First-principles data

VTi6Sb2 in P-62m / r2SCAN / minimum titanium–vanadium bond distance d_min 2.49 angstrom / minimum titanium–antimony bond distance d_min 2.82 angstrom
Tl2CsAtF2 in P2_1/m / r²SCAN+rVV10 / minimum thallium–fluorine bond distance d_min 2.42 angstrom / minimum cesium–fluorine bond distance d_min 2.90 angstrom / minimum thallium–astatine bond distance d_min 3.49 angstrom